First-principles data

crystal & space group & system & theory & remark & electrical resistivity at T = 295 K for a square cross-section interconnect line with 5 nm width [μΩ·cm] & electrical resistivity at T = 295 K for a square cross-section interconnect line with 10 nm width [μΩ·cm] & electrical resistivity at T = 295 K for a square cross-section interconnect line with 20 nm width [μΩ·cm] \\
\hline
Ni$_2$AuSn$_4$ & R-3m & J ⟂ [1-100] within the (11-20) surface plane, single crystal, Fuchs-Sondheimer-type diffuse surfaces with p = 0 & r2SCAN + a Boltzmann size-effect model & not checked against measurements; its bulk resistivity comes from a calculation that missed its lab check & 95.3 & 55.8 & 36.2 \\